Calculated properties

Formula, Symmetry, Case, Method, Remark, Surface energy [J/m2]
Sr3Mg7Ga4, Immm, (011) surface, r2SCAN, -, 0.73
LiMn2Ni9, "P4/mmm, No. 123", (112)-oriented surface, r2SCAN, -, 2.14
cubic Rb3Bi, "Fm-3m, No. 225", (331)-oriented surface, r²SCAN+rVV10, perhaps lowered by a distortion, 0.29
BaSn4O9, "P321, No. 150", (10-10)-oriented surface, r2SCAN, -, 1.19
Pd4AuIn3, P4/mmm, (112) surface, r²SCAN+rVV10, -, 1.27
Sc5Ga2Sb, "Cmcm, No. 63", (112)-oriented surface, r²SCAN+rVV10, -, 1.43
MgCuSn, "F-43m, No. 216", (110)-oriented surface, r2SCAN, -, 1.00
BeGeP2, I-42d, (213) surface, r2SCAN, may be polar, 1.29
MgNiIn4, Cmcm, "(132) surface, no spin", r²SCAN+rVV10, perhaps lowered by a distortion, 0.84
Ho2Ir2Si, Immm, (112) surface, r2SCAN, -, 1.41
Sc4CoZn3, Im-3m, (100) surface, r2SCAN, -, 1.67
CuHg2GaTe4, "I-42m, No. 121", (101)-oriented surface, r²SCAN+rVV10, -, 0.39
Ta11W5, "Pm, No. 6", (110)-oriented surface, r²SCAN+rVV10, -, 3.17
Ca7Tl2AlO2, Cmmm, (001) surface, r²SCAN+rVV10, -, 0.96
LiAsF6·H2O, "Imma, No. 74", (211)-oriented surface, r²SCAN+rVV10, -, 0.39
GeO2, Fdd2, (111) surface, r2SCAN, -, 0.63
YPt2In, "P63/mmc, No. 194", (10-12)-oriented surface, r2SCAN, -, 1.27
MgAg3In3, R-3, (11-20) surface, r2SCAN, -, 0.66
Sr3Ga2O6, Cmc21, (100) surface, r2SCAN, -, 0.81
Y3ZrPd12, P4/mmm, (113) surface, r2SCAN, -, 1.68
Mg2Cd3Se5, I-4m2, (100) surface, r²SCAN+rVV10, -, 0.54
Y2ZnO4, "C2/m, No. 12", (201)-oriented surface, r2SCAN, -, 0.85
SrNb2Sb2O9, I4/mmm, (310) surface, r2SCAN, perhaps lowered by a distortion, 0.54
Rb2Tl4O7, P-31m, (10-11) surface, r²SCAN+rVV10, -, 0.75